Simulation summary

r2SCAN meta-GGA gives a Ga atom (bonded to 5 O; to 4 O without the defect; 3.96 Å from the defect) at interstitial H (charge -1; as H on metal; nearest metals In at 1.8 Å, Zn at 1.9 Å, Zn at 1.9 Å, Zn at 2.3 Å and Ga at 3.2 Å) in amorphous In-Ga-Zn-O (In:Ga:Zn = 2:1:1) (remark: not checked against measurements; a learned potential made the glass; usually not the lowest form at this charge; without the cell's charged background, about 0.2 eV higher per unit of positive charge; with the core hole its sign may differ) an initial-state Ga 1s binding-energy shift (relative to its element's mean in the defect-free film) of -0.33 eV and an initial-state Ga 1s binding-energy shift (relative to the same atom without the defect) of -0.17 eV.
r2SCAN meta-GGA predicts that a Ga atom (bonded to 4 O; 3.04 Å from the defect) at an O vacancy holding two H (charge 0; as two H on metals; the missing O was bonded to 1 Ga and 3 Zn; nearest metals Zn at 1.7 Å, Zn at 1.9 Å, Zn at 2.5 Å, Ga at 3.1 Å and In at 3.4 Å) in amorphous InGaZnO₄ (a-InGaZnO₄) (remark: not checked against measurements; a learned potential made the glass; with the core hole its sign may differ) has an initial-state Ga 1s binding-energy shift (relative to its element's mean in the defect-free film) of 0.10 eV and an initial-state Ga 1s binding-energy shift (relative to the same atom without the defect) of -0.11 eV.
r2SCAN meta-GGA gives a Ga atom (bonded to 4 O; 2.46 Å from the defect) at interstitial H (charge -1; as H on metal; nearest metals Zn at 1.7 Å, Zn at 1.8 Å, Ga at 2.5 Å, Zn at 3.1 Å and Ga at 3.3 Å) in amorphous ternary oxide containing gallium and zinc in a mole ratio of 1 to 1 (remark: not checked against measurements; a learned potential made the glass; usually not the lowest form at this charge; without the cell's charged background, about 0.2 eV higher per unit of positive charge; with the core hole its sign may differ) an initial-state Ga 1s binding-energy shift (relative to its element's mean in the defect-free film) of 0.09 eV and an initial-state Ga 1s binding-energy shift (relative to the same atom without the defect) of -0.10 eV.
r2SCAN meta-GGA predicts that a Ga atom (bonded to 4 O; 2.76 Å from the defect) at an O vacancy holding two H (charge +2; as one H on metal and a hydroxyl; the missing O was bonded to 3 Ga; nearest metals Ga at 1.8 Å, Ga at 1.9 Å, Ga at 2.2 Å, Ga at 2.8 Å and Ga at 2.9 Å) in amorphous Ga₂O₃ (a-Ga₂O₃) (remark: not checked against measurements; a learned potential made the glass; without the cell's charged background, about 0.2 eV higher per unit of positive charge; with the core hole its sign may differ) has an initial-state Ga 1s binding-energy shift (relative to its element's mean in the defect-free film) of 0.50 eV and an initial-state Ga 1s binding-energy shift (relative to the same atom without the defect) of 0.05 eV.
r2SCAN meta-GGA predicts that a Ga atom (bonded to 5 O; 3.50 Å from the defect) at interstitial H (charge +1; as a hydroxyl; nearest metals In at 2.5 Å, In at 2.6 Å, In at 2.7 Å, In at 2.9 Å and In at 3.1 Å) in amorphous In-Ga-Zn-O (In:Ga:Zn = 10:1:1) (remark: not checked against measurements; a learned potential made the glass; includes a lasting rearrangement of the glass; without the cell's charged background, about 0.2 eV higher per unit of positive charge; with the core hole its sign may differ) has an initial-state Ga 1s binding-energy shift (relative to its element's mean in the defect-free film) of -0.01 eV and an initial-state Ga 1s binding-energy shift (relative to the same atom without the defect) of -0.03 eV.
r2SCAN meta-GGA gives a Ga atom (bonded to 5 O; 3.70 Å from the defect) at an O vacancy holding two H (charge 0; as two H on metals; the missing O was bonded to 1 Ga and 3 Zn; nearest metals Ga at 1.8 Å, Zn at 2.0 Å, Zn at 2.2 Å, Zn at 2.2 Å and Ga at 3.0 Å) in amorphous In-Ga-Zn-O (In:Ga:Zn = 1:3:2) (remark: not checked against measurements; a learned potential made the glass; with the core hole its sign may differ) an initial-state Ga 1s binding-energy shift (relative to its element's mean in the defect-free film) of 0.18 eV and an initial-state Ga 1s binding-energy shift (relative to the same atom without the defect) of 0.26 eV.
r2SCAN meta-GGA predicts that a Ga atom (bonded to 4 O; 3.33 Å from the defect) at interstitial H (charge -1; as H on metal; nearest metals Zn at 1.6 Å, Zn at 1.6 Å, In at 2.7 Å, Zn at 3.1 Å and Zn at 3.2 Å) in amorphous In-Ga-Zn oxide (In:Ga:Zn = 1:3:6) (remark: not checked against measurements; a learned potential made the glass; usually not the lowest form at this charge; includes a lasting rearrangement of the glass; without the cell's charged background, about 0.2 eV higher per unit of positive charge; with the core hole its sign may differ) has an initial-state Ga 1s binding-energy shift (relative to its element's mean in the defect-free film) of -0.54 eV and an initial-state Ga 1s binding-energy shift (relative to the same atom without the defect) of -0.28 eV.
r2SCAN meta-GGA gives a Ga atom (bonded to 4 O; 3.02 Å from the defect) at interstitial H (charge -1; as H on metal; nearest metals Ga at 1.8 Å, In at 1.8 Å, In at 2.9 Å, Ga at 3.0 Å and Ga at 3.3 Å) in amorphous In-Ga oxide (In:Ga = 2:1) (remark: not checked against measurements; a learned potential made the glass; usually not the lowest form at this charge; without the cell's charged background, about 0.2 eV higher per unit of positive charge; with the core hole its sign may differ) an initial-state Ga 1s binding-energy shift (relative to its element's mean in the defect-free film) of -0.14 eV and an initial-state Ga 1s binding-energy shift (relative to the same atom without the defect) of -0.03 eV.